Calculated properties

formula  space group  functional  result
SnAgLa  Pnma, #62  r2SCAN meta-GGA  colour CIELAB (L*) 76; colour CIELAB (a*) -1; colour CIELAB (b*) 1; colour CIELAB (C*) 1
GaCd2Ca3  P-3m1, #164  r2SCAN meta-GGA  reflectance (450 nm) 59 %; reflectance (550 nm) 50 %; reflectance (633 nm) 59 %; reflectance (650 nm) 59 %
In2Pd4MgY  R-3m, #166  r2SCAN meta-GGA  permittivity at 633 nm (ε1) -7.5; permittivity at 633 nm (ε2) 12
BiRhNa  P4/nmm, #129  r2SCAN meta-GGA  unscreened plasma energy of free electrons 3.53 eV; least unscreened plasma energy over polarisations 3.18 eV; lowest plasmon 11.10 eV; sunlight absorbed by an opaque piece 54 %; daylight through a 10 nm film 35 %; width of hyperbolic range 0.00 eV
Sr2SiTe2Se2  P21/m, #11  r2SCAN with spin–orbit coupling  valence spin splitting 0.00 meV; valence spin splitting coefficient α 0.00 eV Å; conduction spin splitting 0.00 meV; conduction spin splitting coefficient α 0.00 eV Å
Ca5SrPo6  C2/m, #12  r2SCAN+rVV10  volume 35 Å³ per atom
UCs2S4  I4/mmm, #139  r2SCAN+rVV10  calculated least direct gap 0.74 eV; calculated band gap with spin-orbit coupling 0.39 eV
Sn2Au2Ba  I4/mmm, #139  r2SCAN meta-GGA  plasma frequency 5.77 eV; rms Fermi velocity 8.96 ×10⁵ m/s; resistivity times mean free path 13.6 ×10⁻¹⁶ Ω m²; lowest plasma frequency 4.02 eV; highest plasma frequency 6.47 eV; resistivity times mean free path along best axis 11.0 ×10⁻¹⁶ Ω m²
AlCu3La4  Pmm2, #25  r2SCAN meta-GGA  nearest neighbours (Cu–Cu) 2.65 Å; nearest neighbours (Cu–Al) 2.67 Å; nearest neighbours (La–Cu) 2.99 Å; nearest neighbours (La–Al) 3.18 Å
Ga2PdSr8  C2/m, #12  r2SCAN meta-GGA  plasma frequency 1.61 eV; rms Fermi velocity 2.27 ×10⁵ m/s; resistivity times mean free path 47.1 ×10⁻¹⁶ Ω m²; lowest plasma frequency 1.48 eV; highest plasma frequency 1.72 eV; resistivity times mean free path along best axis 42.5 ×10⁻¹⁶ Ω m²
ZnPt4Ca2Ge3  P-4m2, #115  r2SCAN meta-GGA  electrons per atom (filled shells, Ge 4p) 3.2; band centre from the Fermi level (filled shells, Ge 4p) -3.91 eV
ScY3Sb4  Cmmm, #65  r2SCAN+rVV10  mean Bader charge (Y) 1.73 e; mean Bader charge (Sc) 1.61 e; mean Bader charge (Sb) -1.70 e